First-principles data

compound; space group; case; functional; remark; result
tetragonal Ge₂Mn₂Sm; I4/mmm; -; PBEsol+SOC; -; "density of states N(E) averaged over approximately EF ± 0.2 eV 2.188 states/eV per atom; maximum local spin moment 5.253 μB; magnitude of the largest atomic orbital magnetic moment 1.883 μB"
tetragonal Co₂Si₂Y; I4/mmm; at 10 GPa; hybrid DFT (HSE06); -; density of states N(E) averaged over approximately EF ± 0.2 eV 0.220 states/eV per atom
orthorhombic Al₂Co₄NiRu; Cmmm; -; DFT (PBEsol); -; "density of states N(E) averaged over approximately EF ± 0.2 eV 1.151 states/eV per atom; spin polarization around the Fermi energy -29.86 %; maximum local spin moment 0.665 μB"
monoclinic AlCuScSe₂Te₂; C2; -; hybrid DFT (HSE06); -; density of states N(E) averaged over approximately EF ± 0.2 eV 0.104 states/eV per atom
tetragonal Hf₂PtRe; P4/mmm; -; PBEsol+SOC; -; "density of states N(E) averaged over approximately EF ± 0.2 eV 0.503 states/eV per atom; average Fermi velocity 4.744 10⁵ m/s"
orthorhombic Au₄Mg₃; Immm; on the lattice of Au4Ag3; DFT (PBEsol); -; density of states N(E) averaged over approximately EF ± 0.2 eV 0.272 states/eV per atom
hexagonal Co₇Ti; P6̄m2; -; DFT (PBEsol); doubtful; "density of states N(E) averaged over approximately EF ± 0.2 eV 1.095 states/eV per atom; spin polarization around the Fermi energy -53.59 %; maximum local spin moment 1.452 μB"
BaY2Hg4; Immm; -; hybrid DFT (HSE06); -; density of states N(E) averaged over approximately EF ± 0.2 eV 0.595 states/eV per atom
tetragonal HgPt₆Ti; P4/mmm; -; DFT (LDA); -; density of states N(E) averaged over approximately EF ± 0.2 eV 0.769 states/eV per atom
tetragonal Al₃GaLa₂Pd₄; P4̄m2; -; hybrid DFT (HSE06); doubtful; density of states N(E) averaged over approximately EF ± 0.2 eV 0.575 states/eV per atom
trigonal CoNi₂PtSi₅; P3m1; -; DFT (PBEsol); -; density of states N(E) averaged over approximately EF ± 0.2 eV 0.383 states/eV per atom
monoclinic As₂Mo; C2/m; -; optB88-vdW; -; density of states N(E) averaged over approximately EF ± 0.2 eV 0.367 states/eV per atom
monoclinic As₂B₂C₂La₃; C2/m; -; SCAN; -; density of states N(E) averaged over approximately EF ± 0.2 eV 0.255 states/eV per atom
La3GeN2; I4/mmm; -; DFT (PBEsol); -; density of states N(E) averaged over approximately EF ± 0.2 eV 0.670 states/eV per atom
BiSb3S3Te3; Imm2; at 4 GPa; DFT (r2SCAN); -; density of states N(E) averaged over approximately EF ± 0.2 eV 0.469 states/eV per atom
A15 Nb3Al; Pm-3n; -; hybrid DFT (HSE06); -; density of states N(E) averaged over approximately EF ± 0.2 eV 1.244 states/eV per atom
MgSe2; P63/mmc; -; rev-vdW-DF2; doubtful: the cell's symmetry or starting geometry may have kept it from a lower structure; "density of states N(E) averaged over approximately EF ± 0.2 eV 0.632 states/eV per atom; total energy with respect to the Pa3̄ structure 528.8 meV/atom"
tetragonal MnPd₅Si; P4/mmm; -; DFT (LDA); -; "density of states N(E) averaged over approximately EF ± 0.2 eV 0.354 states/eV per atom; spin polarization around the Fermi energy 29.31 %; maximum local spin moment 3.527 μB; magnetocrystalline anisotropy per atom (positive favours an easy axis over an easy plane) -0.040 meV/atom; magneto-crystalline anisotropy energy (MAE) per volume (positive values favour an easy axis) -0.451 MJ/m³; element-resolved orbital moment for the most magnetic element 0.024 μB"
Pd5In; C2/m; -; rMS-RPBEl; -; density of states N(E) averaged over approximately EF ± 0.2 eV 0.912 states/eV per atom
cubic Cu₃Ta; Fm3̄m; -; DFT (r2SCAN); -; "density of states N(E) averaged over approximately EF ± 0.2 eV 0.349 states/eV per atom; average Fermi velocity 4.698 10⁵ m/s; G_Hill 52.86 GPa; Hill Young's modulus EH 145.3 GPa; isotropic Poisson ratio (VRH) 0.374"
cubic CdO; Fm3̄m; -1% biaxial strain in the (001) plane; DFT (PBEsol); -; "density of states N(E) averaged over approximately EF ± 0.2 eV 0.173 states/eV per atom; average Fermi velocity 2.350 10⁵ m/s; ΔE vs. the undeformed cell 1.881 meV/atom; average of the two in-plane principal stresses (tension taken as positive) -2.268 GPa"
3R-S₂Ta; -; -; vdW-DF-C09; -; "density of states N(E) averaged over approximately EF ± 0.2 eV 0.784 states/eV per atom; average Fermi velocity 2.605 10⁵ m/s"
monoclinic Ag₃NiRh₂; C2/m; -; DFT (r2SCAN); doubtful; density of states N(E) averaged over approximately EF ± 0.2 eV 0.845 states/eV per atom
monoclinic As₄CrFe₂Mo; Pm; -; vdW-DF2; -; "density of states N(E) averaged over approximately EF ± 0.2 eV 0.716 states/eV per atom; spin polarization around the Fermi energy -44.12 %; maximum local spin moment 2.149 μB"